First-principles data

PET-OMat-S (machine-learned potential) gives Bi2ScZr3La4Sb2 in C2 (remark: doubtful: the cell and its end members may not have kept one structure) an alloy formation enthalpy from the I4mm parent compounds La2Sc2BiSb and La2Zr2BiSb of 10.64 meV/atom.